Ba₄PbP (P4/mmm) by PET-OMat-S (machine-learned potential) → elastic modulus C44 3.85 GPa, highest Γ-point phonon frequency of the simulation cell 155.6 1/cm, isotropic Poisson ratio (VRH) 0.342, longitudinal sound speed in the polycrystalline material 2.534 km s⁻¹, transverse wave speed c_T in a polycrystalline solid 1.242 km s⁻¹, θ_D^el 117.1 K